DFT results

## La$_{2}$Sc$_{2}$In$_{2}$O [I4/mmm, #139], Pb dopant on an In site, 1-in-10 replacement
LDA results
density of states within about 0.4 eV of the Fermi energy: 0.704 states/eV per atom

## La2Ag3Cu2 [C2/m]
HSE06 results
density of states within about 0.4 eV of the Fermi energy: 0.500 states/eV per atom

## BaRh2P2 [I4/mmm], neutral Rh-on-P antisite, 25-atom cell
SCAN results
density of states within about 0.4 eV of the Fermi energy: 0.379 states/eV per atom

## Ta$_{2}$IrGa$_{3}$ [P6$_{3}$/mmc, #194]
r²SCAN+SOC results
remark: doubtful: the average over energy may be far from the value at the Fermi level itself, and can even change the other way
density of states within about 0.4 eV of the Fermi energy: 0.462 states/eV per atom

## Pd$_{5}$InSe [P4/mmm, #123], Sc dopant on an In site, 1-in-4 replacement
SG4 results
density of states within about 0.4 eV of the Fermi energy: 0.422 states/eV per atom

## TiCo$_{4}$Au [F-43m, #216]
PBEsol results
density of states within about 0.4 eV of the Fermi energy: 1.274 states/eV per atom
degree of spin polarisation around E$_{F}$: -59.48 %
max. atomic spin moment m$_{s}$: 1.329 μB

## MgCu6Al [P-6m2]
mBEEF results
density of states within about 0.4 eV of the Fermi energy: 0.283 states/eV per atom

## TaNbCAs [P-6m2, #187], Bi dopant on an As site (next to 6 Nb), 1-in-8 replacement
AM05 results
density of states within about 0.4 eV of the Fermi energy: 0.356 states/eV per atom